With rev-vdW-DF2, we obtain for the dissociation of adsorbed Si$_3$H$_8$ into adsorbed SiH$_3$SiH$_2$SiH$_2$ and H on Co/Si-terminated CoSi(100) with 8.5 preadsorbed Cl atoms per nm² (supercell area of 1.17 nm²) (remark: the surface itself rearranges; the layer rearranges into a higher form than its reference, and a lower one may exist) a Si-H separation at the saddle point for the dissociating bond of 2.25 Å, an absolute value of the transition-state imaginary frequency, frozen slab of 416 cm-1, a net Bader charge of the adsorbate at the transition state of 0.02 e and a ZPE correction to the forward barrier of -0.05 eV. With HSE06 on r2SCAN geometries, we obtain for a Ga atom (neighbours O at 1.81, 1.82 and 1.88 Å; H at 1.66 Å; nearest metal Zn at 2.93 Å; 1.66 Å from the defect) at an O vacancy holding two H (charge +2; as one H on metal and a hydroxyl; the missing O was bonded to 2 Ga and 1 Zn; nearest metals Zn at 1.7 Å, Ga at 1.8 Å, Ga at 3.0 Å, Ga at 3.1 Å and Ga at 3.6 Å) in gallium zinc oxide (amorphous, 1 Ga per 1 Zn) (remark: such values missed their lab check; a learned potential made the glass; includes a lasting rearrangement of the glass) a ⁷¹Ga NMR quadrupolar coupling parameter C_Q of -15.0 MHz and an asymmetry parameter η of the electric field gradient tensor of 0.39. Calculations on C on O's site next to interstitial Li in monoclinic HfO2 (P21/c) (charge 0, spin 1/2, on the O site with 4 Hf at a mean 2.20 Å, about C1 symmetry, nucleus: O with 3 Hf at 2.07 to 2.17 Å and 1 Li at 2.08 Å, 2.79 Å from the atom with the most spin) with HSE yield an atomic p spin population ρ$_p$ (PAW sphere) of 0.014 electrons. With rev-vdW-DF2, we obtain for the band of the bend of SiH bonded to three C (10 modes per cell) at the reacting site before the step Si-H* + Hf(NMe2)4 → Si-Hf(NMe2)3* + HNMe2 on H-terminated 4H-SiC(0001) (one H per surface Si atom) (1.0 nm² surface cell) (remark: not checked against measurements) a surface-normal component of the infrared intensity per cell of 0.0 km/mol. Calculations on the ligand transfer F* + SiCl4 → Cl* + SiFCl3, which hands Cl to a top In atom (originally bonded to 6 F) on (01$\bar{1}$2) InF$_3$ surface (1.17 nm² supercell) with rev-vdW-DF2//r2SCAN+rVV10 (remark: r2SCAN+rVV10 missed its lab check on barriers; a more strongly bound state lies off this path) yield an overall barrier height with desorption, max(E$_j$ − E$_i$) for state j after state i of 0.34 eV. With HSE, we obtain for the V_N + 2F defect close to the SiO$_2$/GaN(1$\bar{1}$00) interface (at a depth of 0.5 Å in the GaN from interface 1) (remark: one site in one model; the defect moves or rebonds away from this site; includes a wider rearrangement of the stack; not checked against measurements) a passivation reaction energy relative to F$_2$ molecules, with the Fermi level at GaN midgap (negative if exothermic) of -7.93 eV and a passivation reaction energy (negative if exothermic) from 2 HF, releasing H2 (Fermi level at mid-gap of GaN) of -2.12 eV. Calculations on a Mo atom (in C4H13MoN2O; bonded to 2 N and O, and to O of the surface) of the adsorbed product of the step O-Mo(NMe2)3* + H2O → O-Mo(NMe2)2(OH)* + HNMe2 (earlier: Mo(NMe2)4 binds at O-H and loses NMe2 as HNMe2) on hydroxylated α-cristobalite SiO$_2$(101) (single silanols, 4.9 OH/nm²) (surface concentration Γ = 0.61 nm⁻²) with r2SCAN+rVV10 (remark: not fully relaxed in its magnetic state; the product may have lower forms) yield a shortest Mo-N bond distance of 1.90 Å, a largest bond length d(Mo–N) of 1.91 Å, a length of the Mo–O bond of 2.00 Å, a length of the Mo-O bond to the substrate of 1.92 Å and a height relative to the topmost heavy atom of the surface before adsorption of 1.1 Å. Calculations on adsorbed CF on Ru(0001) with preadsorbed I at 5.9 atoms/nm² (supercell area of 1.02 nm²) with RPBE//rev-vdW-DF2 (remark: the same calculation in rev-vdW-DF2 missed its lab check on clean surfaces) yield a formation energy E$_f$ with respect to gaseous CH$_4$, HF and H$_2$ of 2.17 eV and an adsorption energy penalty vs. the clean surface (positive = weaker binding) of 0.59 eV. With PBEsol on HSE06 geometries, we obtain for a substitutional zinc impurity at the aluminum site next to a substitutional yttrium impurity at the aluminum site in AlN (aluminum nitride) (charge +1, spin 1, about C1 symmetry, nucleus: Y with 5 N at 2.14 to 2.86 Å, part of the defect, 2.18 Å from the atom with the most spin) (remark: the isotropic part lacks core polarization) an A$_{iso}$(⁸⁹Y) of -1.59 MHz and a ⁸⁹Y uniaxial hyperfine constant (A∥ − a$_{iso}$)/2 of -4.75 MHz. With HSE, we obtain for O at an interstitial site in amorphous In-Ga-Zn oxide (In:Ga:Zn = 2:1:1 at. ratio) (site whose q = 0 relaxed structure is a peroxide, In–O distances 2.25 and 2.34 Å to one O and 2.23, 2.29 and 2.30 Å to its partner) (remark: a learned potential made the glass; not checked against measurements, and a related check on crystals missed; a single hole may be bound too weakly; one site in one model; includes a lasting rearrangement of the glass) an effective electron correlation energy (U) of -1.04 eV. Calculations on one ruthenium atom incorporated on the aluminum sublattice in the outermost plane of the aluminum-terminated (100) face of NiAl with r2SCAN+rVV10 on rescaled rev-vdW-DF2 geometries (remark: the same calculation in rev-vdW-DF2 missed its lab check on pure metals; the clean slab may be magnetic) yield a substitutional formation energy E$_{form}$ (Ru supplied by solid ruthenium, Al removed to solid aluminum) of 1.02 eV. Calculations on the reaction Si2H6* → 2 SiH3* on Ni-terminated δ-Ni2Si(100) (axes b < a < c) precovered with 5.7 Cl per nm² (1.05 nm² cell) with rev-vdW-DF2 (remark: not checked against measurements; the layer rearranges into a higher form than its reference, and a lower one may exist; it may split as it lands) yield a ΔE$_{rxn}$ (species adsorbed separately) of -1.20 eV.